Formula, Symmetry, System, Method, Remark, Result
monocation [Ni(C₃H₄N₂)(OH)(H₂O)₄]⁺ in water solution, -, "octahedral, triplet, ligand bound by 1 ring N, protonated at ring N; ligand, in any protonation state: pyrazole", B3LYP-D4/C-PCM with no outer waters, -, bond length from Ni to the ligand's ring N 2.057 Å; bond length from Ni to hydroxide 2.008 Å; shortest bond length from Ni to water 2.135 Å; longest bond length from Ni to water 2.142 Å
cleavage of the Si–N bond of the silicon nitride cluster model Si(OH)₃-NH₂ by H₃PO₄ in aqueous solution, -, "3 additional explicit water molecules, 1 M etchant, associative mechanism", r2SCAN-D4/SMD//B3LYP-D4, this method missed its lab check; ωB97M-V's Si-N barriers are far below those from measured etch rates, "Gibbs energy barrier at 25 °C (largest rise from the reactants or any minimum reached first) 25.5 kJ/mol; log10 of the Eyring rate per bond in s⁻¹ (25 °C, 1 mol/L of etchant) 8.3"
gas-phase dissociative ionization e⁻ + HfCl2(NMe2)2 → HfCl(NMe2)2⁺ + Cl + 2 e⁻, -, -, PBE0-D3(BJ)//ωB97X-D3(BJ), not checked against measurements, thermochemical threshold energy at 0 K 11.38 eV
the reaction Ni(acac)2(g) + 5 AlH(CH3)2(g) → NiAl3(s) + 2 AlH2(acac)(g) + 2/7 CH2CCHCCH(g) + 29/14 H2(g) + 60/7 CH3(g), -, acac: acetylacetonate, optB88-vdW//rev-vdW-DF2, "this method missed its lab check, putting depositions too far uphill", electronic reaction energy 10.53 eV; reaction free energy with each gas at 1 bar (200 °C) 5.74 eV; reaction free energy with each gas at 1 bar (300 °C) 4.93 eV; reaction free energy with each gas at 1 bar (400 °C) 4.13 eV
baddeleyite-type hafnium oxide, -, "nitrogen–hydrogen defect pair (N_O–Hᵢ), 4-fold Hf-coordinated O site, mean distance 2.20 Å, total magnetic moment 1 μB for q = -1 and 0 μB for q = -2, metastable configuration for q = -1", r2SCAN, one charge is never the lowest (negative U); the pair isn't bound at some charges; the host also self-traps holes; such values missed their lab check, emission width at 0 K (hole capture at charge -2) 0.50 eV
zinc blende Al₀.₆₇Sc₀.₃₃N co-doped with 2.08% Mg and 2.08% Hf on the cation sites, -, "fully relaxed Al₃₀Sc₁₆HfMgN₄₈ supercell, one special quasi-random structure", r2SCAN+rVV10, not checked against measurements, energy relative to the wurtzite phase 117.6 meV per formula unit
a free-standing (111) film of 5 cation layers cut from monoclinic (P21/c) ZrO2, -, with 1 × (3 O replaced by 2 N) on each face per 49 Å² cell, r2SCAN+rVV10, not checked against measurements, surface stress along the cell's 7.33 Å edge (positive if tensile) 5.52 N/m; surface stress perpendicular to the cell's 7.33 Å edge (positive if tensile) 1.35 N/m; magnitude of the shear surface stress along the cell's 7.33 Å edge 0.26 N/m
amorphous In-Ga-Zn-O (In:Ga:Zn = 4:2:3), -, "O atom (bonded to 2 In and 1 Zn; 3.05 Å from the defect) at an O vacancy (charge 0; the missing O was bonded to 2 In and 2 Zn; nearest metals In at 2.1 Å, Zn at 2.1 Å, Zn at 2.6 Å, In at 3.2 Å and In at 3.5 Å)", r2SCAN, such values missed their lab check; a learned potential made the glass; it may ionize in a larger cell; includes a lasting rearrangement of the glass, quadrupole coupling C_Q of ¹⁷O -4.70 MHz; field-gradient asymmetry η 0.64
wurtzite Al0.67Sc0.33N with B on 16.7% of the cation sites, -, "(0001) film at +3% biaxial strain, one quasi-random Al24Sc16B8N48 cell, single domain", r2SCAN, not checked against measurements, elastic constant C11 241 GPa; elastic constant C12 114 GPa; elastic constant C13 114 GPa; elastic constant C33 159 GPa; elastic constant C44 109 GPa
W, Im-3m, "free-standing 0.67 nm thick (110) film, 3 atomic layers, with 7 F atoms/nm² adsorbed in an ordered layer on the top face", r2SCAN, this method missed its lab check on elements' work functions, work function (mean of the top and bottom faces) 5.09 eV
low-density a-InGaZnO₄ (ρ = 4.75 g/cm³), -, "O atom (bonded to 2 In and 1 Ga at 1.82 to 2.22 Å) (the higher in coupling of 2 such), undefected host, quenched structure no. 2", r2SCAN with semicore states, such values missed their lab check; a learned potential made the glass, quadrupole coupling C_Q of ¹⁷O 5.43 MHz
gas-phase fragmentation [Sn(SH)₃]⁺ → [Sn(SH)₂]⁺ + SH, -, -, ωB97M-V//ωB97X-D3(BJ), not checked against measurements, dissociation energy at 0 K 2.87 eV
cyclo[CCCH₂CHCHCCHCH]* + O* → cyclo[CCCHCHCCHCHCH]* + OH* on Rh(111), -, -, rev-vdW-DF2, this method missed its lab check, activation barrier from the separately adsorbed reactants 1.25 eV
Si (silicon), -, "interstitial calcium atom (Caᵢ), charge +1, spin 1/2, about C3v symmetry, nucleus: Si with 4 Si at 2.34 to 2.50 Å and 1 Ca at 2.83 Å, 2.83 Å from the atom with the most spin, mean of 3 alike", DD-PBE0 on HSE06 geometries, probably depends on the cell's size, net spin on the atom (in its Voronoi cell) 0.042 electrons
η-Sn₄Au, #68, "r2SCAN-relaxed structure, c < a < b", LAK, -, ballistic conductance per area (across the (001) plane) 0.464 ×10¹⁵ S/m²; ballistic conductance per area (across the (100) plane) 0.519 ×10¹⁵ S/m²; ballistic conductance per area (across the (010) plane) 0.464 ×10¹⁵ S/m²; ballistic conductance per area (across the (110) plane) 0.521 ×10¹⁵ S/m²; ballistic conductance per area (across the (101) plane) 0.495 ×10¹⁵ S/m²; ballistic conductance per area (across the (011) plane) 0.476 ×10¹⁵ S/m²
oxygen at the coincidence-lattice interface of copper (111) with the nitrogen-terminated (111) face of TiN, -, "lowest-energy interstitial position, area per solute 0.66 nm², commensurate at 4:3 surface cells, twist angle of 30°, in-plane strains of -2.4% and -2.4% in TiN", r2SCAN, "not checked against measurements; an idealized interface, with no sites tried inside the TiN", segregation energy from an interstitial site in bulk Cu (negative if bound) -0.04 eV
diffusion of the Si self-interstitial along the coincidence interface of B20 CoSi(001) with two sheets of graphene, -, "4:15 interface supercell, layers twisted by 15°, graphene lattice strained 0.8% and -3%", r2SCAN+rVV10, "the same calculation in r2SCAN missed its lab check; an idealized interface; the defect's lowest form includes an antisite, and might come apart; the host has moments that may be an artifact; not relaxed in its magnetic state; the interface was relaxed in a higher electronic state", "migration barrier (along [100]) 1.31 eV; migration barrier (along [010]) 0.66 eV; migration barrier in the easiest direction minus the bulk's -0.15 eV; migration barrier in the easiest direction minus the bulk's, plus the segregation energy -5.09 eV"
amorphous In-Ga-Zn-O (In:Ga:Zn = 1:3:2), -, "O atom (of a hydroxyl; neighbours Ga at 1.83 Å (which has 4 O), Zn at 2.19 Å (3 O); H at 0.979 Å; 0.98 Å from the defect) at interstitial H (charge -1; as a hydroxyl; nearest metals Ga at 2.3 Å, Zn at 2.5 Å, Ga at 2.8 Å, Zn at 2.8 Å and Ga at 2.9 Å)", r2SCAN ΔSCF, "a learned potential made the glass; metals trap two of the electrons, and in HSE06 such forms are almost never as stable as charge +1; without the cell's charged background, about 0.2 eV higher per unit of positive charge", core-level O 1s binding-energy shift (relative to its element's mean in the defect-free film) 1.25 eV
"CH₃CH(CH₃)NCHCNC(CH₂)CH₃_ad → CH₃CH(CH₂)NCHCNC(CH₂)CH₃_ad + H_ad on δ-Ni₂Si (100) (Ni-terminated, axes b < a < c)", -, -, optB88-vdW//rev-vdW-DF2, the same calculation in rev-vdW-DF2 missed its lab check, activation barrier from the adsorbed reactant 1.06 eV
amorphous In-Ga-Zn-O (In:Ga:Zn = 2:1:2), -, "O atom (bonded to 1 In and 3 Zn; 3.97 Å from the defect) at interstitial H (charge -1; as H on metal; nearest metals Zn at 1.5 Å, Zn at 1.9 Å, Zn at 2.3 Å, In at 2.7 Å and Zn at 3.3 Å)", LAK on r2SCAN geometries, such values missed their lab check; a learned potential made the glass; usually not the lowest form at this charge; includes a lasting rearrangement of the glass, quadrupole coupling C_Q of ¹⁷O 2.20 MHz
the intermediate in the aqueous cleavage of the Si-O bond of Si(CH3)2(OH)-OSiH3 (a cluster model of a low-k organosilicate) by HF2⁻, -, "3 further explicit waters, etchant at 1 mol/L, associative path; at this point: adduct", ωB97M-V/SMD//B3LYP-D4, -, Si-O Wiberg bond order (bond to the leaving group) 0.38; intrinsic atomic orbital charge on the central Si 1.70 e; intrinsic atomic orbital charge on the leaving O -0.96 e; Si-F Wiberg bond order (new bond) 0.44
gas-phase dissociative electron attachment e⁻ + BMe(OH)2 → BMe(OH) + OH⁻, -, -, r2SCAN-D4//ωB97X-D3(BJ), not checked against measurements, thermochemical threshold energy at 0 K 4.45 eV
amorphous Ga-Zn mixed oxide with a molar Ga-to-Zn ratio of 1:2, -, "O atom (of a hydroxyl; neighbours Ga at 1.92 Å (which has 4 O), Zn at 1.98 Å (4 O); H at 0.969 Å; 0.97 Å from the defect) at interstitial H (charge -1; as a hydroxyl; nearest metals Ga at 2.3 Å, Zn at 2.4 Å, Ga at 2.7 Å, Ga at 2.8 Å and Zn at 2.9 Å)", HSE06 on r2SCAN geometries, "such values missed their lab check; a learned potential made the glass; metals trap two of the electrons, and in HSE06 such forms are almost never as stable as charge +1", quadrupole coupling C_Q of ¹⁷O -6.41 MHz; field-gradient asymmetry η 0.64
amorphous In-Ga-Zn-O (In:Ga:Zn = 1:4:1), -, "H atom (neighbours Zn at 1.74 Å (which has 4 O), Zn at 1.76 Å (4 O); nearest O at 2.28 and 2.42 Å) with the most spin in its sphere at interstitial H (charge 0; as H on metal; nearest metals Zn at 1.7 Å, Zn at 1.8 Å, Ga at 2.9 Å, Ga at 3.0 Å and In at 3.1 Å)", HSE06 on r2SCAN geometries, a learned potential made the glass; the structure isn't a minimum in HSE06; this form is never the stable one in HSE06, isotropic ¹H hyperfine coupling 864 MHz; principal ¹H hyperfine value (smallest in size) 861 MHz; principal ¹H hyperfine value (middle in size) 864 MHz; principal ¹H hyperfine value (largest in size) 866 MHz
amorphous SiO2 with 4.1 OH per nm², -, "In atom (bonded to 3 C, and to O of the surface) of intact adsorbed InMe3, coverage 0.69 per nm²", PBEsol ΔSCF on r2SCAN+rVV10 geometries, "its lab check passed, but had no case like this; one small patch, and a learned potential made the glass; the surface is metastable, as it has a lower form; its calibration, in a metal, may not carry over", "core-level In 3d5/2 binding energy (from the vacuum level of the adsorbate-free surface, calibrated to one measured line) 449.65 eV"
surface reaction BH₂F_ads → BHF_ads + H_ads on single-crystal Mo(321), -, -, RPBE//rev-vdW-DF2, -, activation barrier from the adsorbed reactant 0.13 eV; energy of the transition state relative to the gas-phase reactant -1.26 eV
SiHOH* → SiOH* + H* on the Mo/Si-terminated (110) surface of tetragonal MoSi₂, -, -, harmonic transition-state theory on RPBE//rev-vdW-DF2, -, "log10 of the forward rate constant in s⁻¹ (200 °C) 6.8; log10 of the forward rate constant in s⁻¹ (300 °C) 8.0; log10 of the forward rate constant in s⁻¹ (400 °C) 8.8; log10 of the backward rate constant in s⁻¹ (300 °C, per site at unit coverages) 8.2"
amorphous TiO2 with 4.1 OH per nm², -, "reaction O-[C4H12NSi]* + Ti(NMe2)4 → O-Ti(NMe2)3* + [C4H12NSi]NMe2* (Ti(NMe2)4 = tetrakis(dimethylamido)titanium) at a full inhibitor layer of bis(dimethylamino)dimethylsilane (bound by SiMe2(NMe2)2 + H* → SiC4H12N* + C2H7N; 2.0 per nm²), less one molecule per cell,, 1.46 nm² cell, gas at 10 Pa", transition-state theory on r2SCAN+rVV10, "not checked against measurements; from a constrained structure, not a true saddle; one patch of a glass that a learned potential made; the product can fall back, so it assumes a further step that takes 1 s; the true top may be higher; with estimated vibrations", "log10 of the net rate per site in s⁻¹, ignoring competing reactions (150 °C) -13.6; log10 of the net rate per site in s⁻¹, ignoring competing reactions (250 °C) -12.5; log10 of the net rate per site in s⁻¹, ignoring competing reactions (350 °C) -13.1"
B2 NiAl, Pm-3m, "vanadium (V, which isn't a vacancy) on Al's site", RPBE, not checked against measurements, isotropic principal value of the elastic dipole (positive if it expands the crystal) 0.8 eV
amorphous In-Zn mixed oxide with a molar In-to-Zn ratio of 1:3, -, "O atom (bonded to 2 In and 1 Zn; to 2 In and 2 Zn without the defect; 2.44 Å from the defect) at an O vacancy holding two H (charge +2; as one H on metal and a hydroxyl; the missing O was bonded to 2 In and 2 Zn; nearest metals Zn at 1.8 Å, Zn at 2.3 Å, In at 2.5 Å, In at 2.6 Å and Zn at 2.8 Å)", r2SCAN, such values missed their lab check; a learned potential made the glass, quadrupole coupling C_Q of ¹⁷O 4.63 MHz; field-gradient asymmetry η 0.44
CH₃NH surface species on NiSi(010) with Ni and Si in the outermost layer (axis lengths b < a < c), -, -, rev-vdW-DF2, -, shortest bond from adsorbate N to surface Si 1.94 Å; C-H bond length within the adsorbate 1.10 Å; C-N bond length within the adsorbate 1.49 Å; N-H bond length within the adsorbate 1.03 Å
otherwise clean Si(001) 2×1 surface with one Ga atom in the nearest equivalent outermost-layer site not bonded to the site, -, "reaction Cl* + H* → HCl(g) (recombinative desorption) at neighbouring atoms of two dimers in one row (Si-Cl and Si-H), 2.36 nm² slab cell", RPBE//r2SCAN+rVV10, not checked against measurements, "reaction energy (to the separated products) 2.05 eV; reaction energy (to the adsorbed products, before desorption) 1.98 eV; desorption energy of the gaseous product 0.07 eV"